Crystal; Space group; System; Theory; Remark; Seebeck coefficient at 300 K and a carrier concentration of 1e+18 cm⁻³ [μV/K]; Seebeck coefficient at 300 K and a carrier concentration of 1e+19 cm⁻³ [μV/K]; Seebeck coefficient at 300 K and a carrier concentration of 1e+20 cm⁻³ [μV/K]; Seebeck coefficient at 300 K and a carrier concentration of 1e+21 cm⁻³ [μV/K]
Cu₂InAlSe₃S; #1; valence-band holes; r2SCAN + spin-orbit coupling; The undoped crystal's own electrons and holes change the coefficient by 10 μV/K or more up to 10¹⁹ per cm³ at 900 K, and the second set's often at heavier doping and lower temperature too. Those values hang on the gap, and on giving electrons and holes the same relaxation time. r2SCAN usually makes a gap too narrow. HSE06 gives these bands a gap of 1.55 eV; 571; 376; 205; 90